First-principles data

acetylacetone (enol) adsorbed on AlN(0001), with NH2 on three in four of the top Al atoms and NH3 on the rest, coverage 1.00 × 10¹⁴ cm⁻², molecular state; RPBE-D3//r²SCAN+rVV10 (remark: not checked against measurements; the slab has an unscreened polarization field); electronic adsorption energy ΔE_ads, exothermic negative: -0.57 eV
acetylacetone (enol) adsorbed on GaN(0001), with NH2 on three in four of the top Ga atoms and NH3 on the rest, coverage 0.95 × 10¹⁴ cm⁻², molecular state; ωB97M-V//r²SCAN+rVV10 (remark: not checked against measurements; the slab has an unscreened polarization field); electronic adsorption energy ΔE_ads, exothermic negative: -0.68 eV
C2H4 adsorbed on Si-terminated hexagonal MoSi2(10-11); RPBE//rev-vdW-DF2 (remark: the same calculation in rev-vdW-DF2 missed its lab check); adsorbate binding energy (negative = attractive): -0.89 eV; formation energy (reference species: CH₄(g), H₂(g)): 1.53 eV
MoO₂I₂ adsorbed on the Si-terminated Mo₃Si(110) surface; r²SCAN+rVV10//rev-vdW-DF2 (remark: the same calculation in rev-vdW-DF2 missed its lab check); adsorbate binding energy (negative = attractive): -4.19 eV; reaction energy to form it from solid molybdenum and gaseous HI, H₂O and H₂: -4.60 eV
RuO4 adsorbed on bare α-quartz SiO2(0001), closed by siloxane bridges, coverage 0.70 per nm², intact; HSE06-D3//r²SCAN+rVV10 (remark: not checked against measurements); electronic adsorption energy ΔE_ads, exothermic negative: -0.41 eV
SiF₄ on a distorted clean cubic TaN(100) surface, coverage 0.65 × 10¹⁴ cm⁻², molecular state; r²SCAN+rVV10 (remark: this method missed its lab check; partly dissociated, with a bond stretched by over 18%; the thin slab distorts; the surface is metastable, as it has a lower form); electronic adsorption energy ΔE_ads, exothermic negative: -1.99 eV
BH₃(ads) on Rh(211); rev-vdW-DF2 (remark: this method missed its lab check); adsorbate binding energy (negative = attractive): -2.74 eV
Si₂H₆/β-Si₃N₄(0001) with 6.0 NH₂ and 6.0 NH per nm², coverage 0.67 × 10¹⁴ cm⁻², molecular state; r²SCAN+rVV10 (remark: not checked against measurements); electronic adsorption energy ΔE_ads, exothermic negative: -0.34 eV
SiH2(NEt2)2 adsorbed on amorphous Al2O3 with 7.2 OH per nm², coverage 0.45 × 10¹⁴ cm⁻², molecular state; r²SCAN+rVV10 (remark: not checked against measurements; one small patch, and a learned potential made the glass; the surface is metastable, as it has a lower form); electronic adsorption energy ΔE_ads, exothermic negative: -1.31 eV
HF adsorbed on the clean Nb(110) surface, coverage 0.81 × 10¹⁴ cm⁻², molecular state; vdW-DF2 (remark: the same calculation in r2SCAN+rVV10 missed its lab check; at best metastable, as a reacted form is lower in r2SCAN+rVV10); electronic adsorption energy ΔE_ads, exothermic negative: -0.25 eV
hexafluoroacetylacetone (enol) adsorbed on Ge(100)-(2×1), with one H on each dimer atom, coverage 0.78 × 10¹⁴ cm⁻², molecular state; RPBE-D3//r²SCAN+rVV10 (remark: not checked against measurements); electronic adsorption energy ΔE_ads, exothermic negative: -0.26 eV
trimethyl(pyrrolidino)silane adsorbed on bare W(110), coverage 0.88 × 10¹⁴ cm⁻², molecular state; r²SCAN+rVV10 (remark: this method missed its lab check); electronic adsorption energy ΔE_ads, exothermic negative: -1.39 eV
atomic O adsorbed on amorphous HfO2 with 6.7 OH per nm², coverage 0.84 per nm²; r²SCAN+rVV10 (remark: not checked against measurements; one small patch, and a learned potential made the glass; a bond of the surface opens); electronic adsorption energy ΔE_ads, exothermic negative: -2.64 eV; adsorption energy with respect to 1/2 O₂(g): 0.19 eV
NH₃ on Si₀.₅Ge₀.₅(100) where every dimer has OH on its Si atom and H on its Ge atom, these alternating sides along the row, coverage 0.82 × 10¹⁴ cm⁻², molecular state; RPA+rSE@PBEsol//r²SCAN+rVV10 (remark: not checked against measurements; one random arrangement of the alloy); electronic adsorption energy ΔE_ads, exothermic negative: -0.68 eV
H₂O adsorbed on the clean Co(0001) surface, coverage 1.19 × 10¹⁴ cm⁻², molecular state; RPBE (remark: the same calculation in r2SCAN+rVV10 missed its lab check); electronic adsorption energy ΔE_ads, exothermic negative: -0.09 eV
atomic H adsorbed on 4H-SiC(0001), with one OH on each top Si atom, at an adsorbate coverage of 1.02 per square nanometre; ωB97M-V//r²SCAN+rVV10 (remark: not checked against measurements; an idealized termination); electronic adsorption energy ΔE_ads, exothermic negative: 0.03 eV; adsorption energy with respect to 1/2 H₂(g): 2.38 eV
BCl₃(ads) on Ni(111); rev-vdW-DF2 (remark: this method missed its lab check); adsorbate binding energy (negative = attractive): -1.14 eV; formation energy relative to HCl(g), BH₃(g) and H₂(g): -3.56 eV
NH₃ precursor or reactant on a fluorinated monoclinic ZrO₂(1̄11) surface with 18.0 fluorine atoms per nm², coverage 0.75 × 10¹⁴ cm⁻², molecular state; RPA+rSE@PBEsol//r²SCAN+rVV10 (remark: not checked against measurements; the surface is metastable, as it has a lower form; a bond of the surface opens); electronic adsorption energy ΔE_ads, exothermic negative: -1.30 eV
HF(ads) on CoSi(100) with Co/Si termination; RPBE//rev-vdW-DF2 (remark: the same calculation in rev-vdW-DF2 missed its lab check); adsorbate binding energy (negative = attractive): -0.03 eV
HCOOH(ads) on Br-precovered Mo(110) with an Br areal density of 5.3 × 10^14 cm⁻², 1.12 nm² surface supercell; RPBE//rev-vdW-DF2 (remark: the same calculation in rev-vdW-DF2 missed its lab check on clean surfaces; the layer rearranges into a higher form than its reference, and a lower one may exist); adsorbate binding energy (negative = attractive): 0.17 eV; adsorption energy relative to that on the clean surface (positive = destabilized): 0.84 eV
SiH2Cl2 adsorbed on Ni/Si-terminated NiSi(111) precovered with 2.6 Si per nm², 1.16 nm² cell; rev-vdW-DF2 (remark: this method missed its lab check on clean surfaces); adsorbate binding energy (negative = attractive): -0.40 eV; adsorption energy relative to that on the clean surface (positive = destabilized): 0.00 eV
pyridine adsorbed on bare rutile SnO2(110), coverage 0.78 × 10¹⁴ cm⁻², molecular state; RPBE-D3//r²SCAN+rVV10 (remark: depends on the slab's thickness); electronic adsorption energy ΔE_ads, exothermic negative: -1.63 eV
SiH₂Cl₂ adsorbed on the Si-terminated Mo₅Si₃(110) surface; optB88-vdW//rev-vdW-DF2 (remark: the same calculation in rev-vdW-DF2 missed its lab check); adsorbate binding energy (negative = attractive): -1.27 eV; formation energy relative to HCl(g), SiH₄(g) and H₂(g): -2.92 eV
MoOCl₄ adsorbed on a bare RuAl(110) slab, coverage 1.00 × 10¹⁴ cm⁻², molecular state; vdW-DF2 (remark: the same calculation in r2SCAN+rVV10 missed its lab check; at best metastable, as a reacted form is lower in r2SCAN+rVV10); electronic adsorption energy ΔE_ads, exothermic negative: -2.63 eV